Simulation summary

reorganized amorphous Si3N4 network with fluorine and NH present, one impact of a neutral 15 eV Ar atom, polar angle 0°, aim 0.1 Å from highest Si, trajectory clearing F at 0.6 Å above the top by 0.69 Å and Si at 0.8 Å below the top by 0.10 Å, T_slab = 0 K by r2SCAN molecular dynamics (remark: one trajectory, not a mean; a learned potential made the glass) -> largest depth attained by Ar along the inward normal from the uppermost host atom (negative above it) -0.80 Å, distance of closest approach between the projectile and any F atom 1.74 Å, distance of closest approach between the projectile and any N atom 2.21 Å, distance of closest approach between the projectile and any Si atom 2.46 Å, energy of the most energetic Si recoil in the target 1.73 eV, energy of the most energetic N recoil in the target 0.74 eV